Simulation summary

NiSi (MnP prototype), (101) twin boundary, O interstitial, most stable interstitial site that displaces no host atom, one solute atom per 1.01 nm² by DFT (r2SCAN) (remark: not checked against measurements) → segregation energy from its most stable form, which pushes one Ni off its site into an interstice, in bulk NiSi (negative if bound) -1.32 eV